Calculations on RbCo4O8 [I4/m, tetragonal] (double counting: following, kelvin: 600) with PBEsol+DMFT at 600 K, paramagnetic yield a band gap of the paramagnetic state from DMFT of 0.0 eV, a DMFT mass enhancement 1/Z of 1.8, a γ_DMFT per f.u. of 97.7 mJ/(mol K²), a maximum persistent local magnetic moment along one axis in the paramagnetic state (DMFT) of 0.5 μB and a largest single-axis instantaneous local moment from dynamical mean-field theory of 1.46 μB.
With PBEsol+DMFT at 600 K with a fixed double counting, paramagnetic, we obtain for RuPt3 [Pm-3m, cubic] (double counting: fixed, kelvin: 600) a band gap of the paramagnetic state from DMFT of 0.0 eV, a DMFT mass enhancement 1/Z of 1.1, a γ_DMFT per f.u. of 17.1 mJ/(mol K²), a maximum persistent local magnetic moment along one axis in the paramagnetic state (DMFT) of 0.4 μB and a largest single-axis instantaneous local moment from dynamical mean-field theory of 1.66 μB.
Calculations on ZrMn4As2 [P42/mnm, tetragonal] (double counting: fixed, kelvin: 600) with PBEsol+DMFT at 600 K with a fixed double counting, paramagnetic yield a band gap of the paramagnetic state from DMFT of 0.0 eV, a DMFT mass enhancement 1/Z of 2.1, a γ_DMFT per f.u. of 42.5 mJ/(mol K²), a maximum persistent local magnetic moment along one axis in the paramagnetic state (DMFT) of 0.9 μB and a largest single-axis instantaneous local moment from dynamical mean-field theory of 2.20 μB.
With PBEsol+DMFT at 600 K with a fixed double counting, paramagnetic, we obtain for WMnBe [Cmcm, orthorhombic] (double counting: fixed, kelvin: 600) a band gap of the paramagnetic state from DMFT of 0.0 eV, a DMFT mass enhancement 1/Z of 1.3, a γ_DMFT per f.u. of 9.3 mJ/(mol K²), a maximum persistent local magnetic moment along one axis in the paramagnetic state (DMFT) of 0.5 μB and a largest single-axis instantaneous local moment from dynamical mean-field theory of 2.05 μB.
With PBEsol+DMFT at 600 K with a fixed double counting, paramagnetic, we obtain for NaV3C2O2 [P63/mmc] (double counting: fixed, kelvin: 600) a band gap of the paramagnetic state from DMFT of 0.0 eV, a DMFT mass enhancement 1/Z of 1.4, a γ_DMFT per f.u. of 16.1 mJ/(mol K²), a maximum persistent local magnetic moment along one axis in the paramagnetic state (DMFT) of 0.4 μB and a largest single-axis instantaneous local moment from dynamical mean-field theory of 1.76 μB.
With PBEsol+DMFT at 600 K, paramagnetic, we obtain for lithium iron(III) oxide (LiFeO2) [C2/c, monoclinic] (double counting: following, kelvin: 600) a band gap of the paramagnetic state from DMFT of 3.5 eV, a maximum persistent local magnetic moment along one axis in the paramagnetic state (DMFT) of 4.7 μB and a largest single-axis instantaneous local moment from dynamical mean-field theory of 4.73 μB.
With PBEsol+DMFT at 600 K with a fixed double counting, paramagnetic, we obtain for Fe2IrH [P-3m1, trigonal] (double counting: fixed, kelvin: 600) a band gap of the paramagnetic state from DMFT of 0.0 eV, a DMFT mass enhancement 1/Z of 3.6, a γ_DMFT per f.u. of 50.3 mJ/(mol K²), a maximum persistent local magnetic moment along one axis in the paramagnetic state (DMFT) of 1.7 μB and a largest single-axis instantaneous local moment from dynamical mean-field theory of 2.33 μB.
With PBEsol+DMFT at 600 K with a fixed double counting, paramagnetic, we obtain for LaCo2 [R3m, rhombohedral] (double counting: fixed, kelvin: 600) a band gap of the paramagnetic state from DMFT of 0.0 eV, a DMFT mass enhancement 1/Z of 2.0, a γ_DMFT per f.u. of 30.1 mJ/(mol K²), a maximum persistent local magnetic moment along one axis in the paramagnetic state (DMFT) of 0.6 μB and a largest single-axis instantaneous local moment from dynamical mean-field theory of 1.56 μB.
With PBEsol+DMFT at 600 K with a fixed double counting, paramagnetic, we obtain for LaMn2Ni3 [P6/mmm, hexagonal] (double counting: fixed, kelvin: 600) a band gap of the paramagnetic state from DMFT of 0.0 eV, a maximum persistent local magnetic moment along one axis in the paramagnetic state (DMFT) of 3.4 μB and a largest single-axis instantaneous local moment from dynamical mean-field theory of 3.62 μB.
With PBEsol+DMFT at 600 K with a fixed double counting, paramagnetic, we obtain for MgTi2Se4 [Fd-3m, cubic] (double counting: fixed, kelvin: 600) a band gap of the paramagnetic state from DMFT of 0.0 eV, a DMFT mass enhancement 1/Z of 2.3, a γ_DMFT per f.u. of 61.0 mJ/(mol K²), a maximum persistent local magnetic moment along one axis in the paramagnetic state (DMFT) of 0.8 μB and a largest single-axis instantaneous local moment from dynamical mean-field theory of 1.57 μB.
With PBEsol+DMFT at 600 K with a fixed double counting, paramagnetic, we obtain for MAX-phase Mn2GaC (double counting: fixed, kelvin: 600) a band gap of the paramagnetic state from DMFT of 0.0 eV, a DMFT mass enhancement 1/Z of 4.2, a γ_DMFT per f.u. of 104.1 mJ/(mol K²), a long-time μ_loc (DMFT) of 1.7 μB and an instantaneous on-site magnetic moment m_inst (DMFT) of 2.46 μB.
With PBEsol+DMFT at 600 K, paramagnetic, we obtain for O1-CoO2 [P-3m1] (double counting: following, kelvin: 600) a band gap of the paramagnetic state from DMFT of 0.0 eV, a DMFT mass enhancement 1/Z of 1.9, a γ_DMFT per f.u. of 19.0 mJ/(mol K²), a maximum persistent local magnetic moment along one axis in the paramagnetic state (DMFT) of 0.6 μB and a largest single-axis instantaneous local moment from dynamical mean-field theory of 1.56 μB.
Calculations on CoWO4·H2O [C2/m, monoclinic] (double counting: following, kelvin: 600) with PBEsol+DMFT at 600 K, paramagnetic yield a band gap of the paramagnetic state from DMFT of 1.8 eV, a maximum persistent local magnetic moment along one axis in the paramagnetic state (DMFT) of 2.9 μB and a largest single-axis instantaneous local moment from dynamical mean-field theory of 2.89 μB.
With PBEsol+DMFT at 600 K, paramagnetic, we obtain for KV2O4 [C2/m] (double counting: following, kelvin: 600) a band gap of the paramagnetic state from DMFT of 0.0 eV, a DMFT mass enhancement 1/Z of 4.7, a γ_DMFT per f.u. of 174.4 mJ/(mol K²), a maximum persistent local magnetic moment along one axis in the paramagnetic state (DMFT) of 1.4 μB and a largest single-axis instantaneous local moment from dynamical mean-field theory of 1.83 μB.
With PBEsol+DMFT at 600 K with a fixed double counting, paramagnetic, we obtain for L21 Au2TiIn (double counting: fixed, kelvin: 600) a band gap of the paramagnetic state from DMFT of 0.0 eV, a DMFT mass enhancement 1/Z of 1.3, a γ_DMFT per f.u. of 6.0 mJ/(mol K²), a maximum persistent local magnetic moment along one axis in the paramagnetic state (DMFT) of 0.3 μB and a largest single-axis instantaneous local moment from dynamical mean-field theory of 1.68 μB.
Calculations on BaV2H6 [Fd-3m] (double counting: following, kelvin: 600) with PBEsol+DMFT at 600 K, paramagnetic yield a band gap of the paramagnetic state from DMFT of 1.1 eV, a maximum persistent local magnetic moment along one axis in the paramagnetic state (DMFT) of 3.0 μB and a largest single-axis instantaneous local moment from dynamical mean-field theory of 3.17 μB.